First-principles data

Within DFT-PBE, AlBN2 (R3m) (-3% biaxial strain in the (11-20) plane) is found to have an energy relative to the unstrained structure of 27.96 meV atom⁻¹ and an average in-plane stress (tensile positive) of -17.90 GPa. Within DFT-PBE, rock salt PbSe (Fm$\bar{3}$m, #225) (-2% axial strain in the [001] direction) is found to have an energy relative to the unstrained structure of 4.821 meV atom⁻¹ and a uniaxial stress (tension positive) of -2.618 GPa.